Simulation summary

We ran PBEsol on HSE06 geometries on a complex of Y substituting for La and Y substituting for La in A-type lanthana (charge -1, spin 1/2, about C1 symmetry, nucleus: Y with 7 O at 2.22 to 2.95 Å, part of the defect, 5.26 Å from the atom with the most spin) (remark: the defect's images may have set the spin's place) and found that its Voronoi spin population of the atom is 0.043 electrons. When the reaction O-Co(C5H5)* + H2 → O-CoH* + CpH (co-reactant's ligand exchange; following O-H* + CoCp2 → O-Co(C5H5)* + CpH; the grafted Co is bonded to one O and one OH of the surface) on α-cristobalite SiO2(101) with 4.9 single Si-OH groups per nm² (cell cross-section 1.63 nm² parallel to the surface) is calculated with transition-state theory on RPBE//r²SCAN+rVV10 (remark: r2SCAN+rVV10 missed its lab check on barriers; a spin crossing wasn't calculated; its electronic state is in doubt; the products lie above the transition state; the reference surface isn't in its lowest form), the common logarithm of the barrier-crossing frequency per free site, in s⁻¹, from the gas at 1 Torr and 100 °C is -3.4, the common logarithm of the barrier-crossing frequency per free site, in s⁻¹, from the gas at 1 Torr and 200 °C is -2.0, the common logarithm of the barrier-crossing frequency per free site, in s⁻¹, from the gas at 1 Torr and 300 °C is -1.1 and the common logarithm of the barrier-crossing frequency per free site, in s⁻¹, from the gas at 1 Torr and 400 °C is -0.4. When a Ga atom (bonded to 5 O at 1.83 to 2.12 Å) in amorphous Ga-Zn oxide (Ga:Zn = 1:1) (defect-free, quenched sample 3) is calculated with r2SCAN meta-GGA (remark: such values missed their lab check; a learned potential made the glass), the C_Q(⁷¹Ga) is 14.2 MHz and the η (EFG) is 0.42. When Pt(C2H4)F5/Pt(111) is calculated with rev-vdW-DF2 (remark: some starts fell apart, so it may be short-lived), the shortest F–Pt bond length between adsorbate and surface is 2.20 angstrom, the maximum Pt-C bond length within the adsorbate is 2.17 angstrom, the C-C bond length of the adsorbed species is 1.39 angstrom and the maximum Pt-F bond length within the adsorbate is 2.02 angstrom. We ran ωB97M-V/SMD//B3LYP-D4 with no outer waters on the aqueous species Cr(C2O4)2(H2O)2⁻ (octahedral, quartet, ligand bound by 4 carboxyl O; ligand, in any protonation state: oxalate) (remark: a structure keeps a stray imaginary mode) and found that its lowest chromium–carboxyl oxygen Wiberg bond order is 0.41, its WBI_max for Cr–O(carboxyl) is 0.44 and its Cr–O(H2O) WBI is 0.28. We ran PBEsol on r²SCAN geometries on Li on Si's site in Pd2Si (P-62m) (the lowest of the inequivalent sites) (remark: not checked against measurements) and found that its defect formation energy of dissolved Li, chemical potentials fixed by bulk Li and bulk Si is 1.11 eV. When gaseous TaCl3(OiPr)2 (name: trichlorodiisopropoxotantalum) is calculated with r²SCAN-D4//ωB97X-D3(BJ) (remark: not checked against measurements), the IE_v is 9.56 eV, the adiabatic ionisation energy is 8.92 eV, the EA_vert is 0.89 eV, the electron affinity (adiabatic) is 1.31 eV and the vertical detachment energy of the anion is 1.71 eV. We ran r2SCAN meta-GGA on a Ga atom (bonded to 5 O; 3.62 Å from the defect) at interstitial H (charge -1; as H on metal; nearest metals Ga at 1.6 Å, In at 2.5 Å, In at 2.8 Å, In at 3.0 Å and Ga at 3.2 Å) in amorphous oxide of In and Ga in the atomic ratio 2:1 (remark: such values missed their lab check; a learned potential made the glass; usually not the lowest form at this charge; the sign means little, as η is near 1) and found that its C_Q(⁷¹Ga) is 14.6 MHz and its η (EFG) is 1. We ran r²SCAN on r²SCAN+rVV10 geometries on intact adsorbed Co(CO)3(NO) on clean Ir(111) (coverage = 0.98/nm2) (remark: at best metastable, as a reacted form is lower) and found that its work function after adsorption is 5.59 eV. We ran rev-vdW-DF2 on an ordered monolayer of the thiol C6H6S (R-SH → RS* + ½ H2, R = phenyl) on bare β-Mo2N(001) (molecular coverage 3.69 nm⁻², 2 per periodic cell) (remark: not checked against measurements; r2SCAN+rVV10's magnetism here may be an artefact; the uncoated surface has a lower, rebuilt form; a ring has leant over, and binds through its carbons) and found that its reaction energy per molecule relative to the uncoated surface and gas-phase molecules (negative = favorable) is -2.53 eV and its area-normalised energy of reaction between the uncoated substrate and the vapour (negative when exothermic) is -9.3 eV/nm². We ran B3LYP-D4/C-PCM on the aqueous cleavage of the Si-Si bond of SiH-Si at a corner of a ten-atom cage cut from silicon and capped with H, as on a (111) face (a cluster model of silicon) by HF with H3O⁺ (adduct-free direct pathway, 1 M etchant as a preformed complex, 3 added explicit waters) (remark: this method missed its lab check) and found that its free energy difference at 25 °C between the two points that fix the ωB97M-V barrier (upper minus lower) is 177.1 kJ/mol. When the etch step (*Ge)(*Si)GeF2 + HF(g) → (*Ge)GeF3 + *SiH (HF breaking the Ge-Si back bond; once the site has reacted with 1 HF) on (100)-oriented Si0.5Ge0.5 with a 2×1 surface whose dimer atoms each carry one H (Ge with initial-state bonds to F at 1.75 and 1.77 Å, to Si at 2.39 Å and to Ge at 2.43 Å, 2.39 Å bond cleaving, in a 1.22 nm² cell) is calculated with transition-state theory on HSE06-D3(BJ)//r²SCAN+rVV10 (remark: r2SCAN+rVV10 missed its lab check on barriers; one random arrangement of the alloy), the log10 of the elementary-step rate per free surface site in s⁻¹ from the gas at p = 1 Torr and T = 25 °C is -24.2, the log10 of the elementary-step rate per free surface site in s⁻¹ from the gas at p = 1 Torr and T = 250 °C is -12.5, the log10 of the elementary-step rate per free surface site in s⁻¹ from the gas at p = 1 Torr and T = 600 °C is -6.2, the log₁₀ of the surface reaction rate constant k (s⁻¹) from the adsorbed state at 25 °C is -20.3, the log₁₀ of the surface reaction rate constant k (s⁻¹) from the adsorbed state at 250 °C is -6.3 and the log₁₀ of the surface reaction rate constant k (s⁻¹) from the adsorbed state at 600 °C is 1.2.